Simulation summary

- KSbO3 in Pm-3m: r²SCAN+rVV10 bulk modulus K 169 GPa
- Rb3Sc8S12 in P-3m1: r2SCAN bulk modulus K 55 GPa
- KGdO2 in R-3m, (10-17) surface: r2SCAN surface energy per unit area 0.71 J/m^2
- ScAlN2 in Pna21: r²SCAN+rVV10 volumetric mass density 3.44 g/cm^3, formation energy ΔE_cp relative to the most competing phases 191 meV per atom, cohesive energy 6.16 eV per atom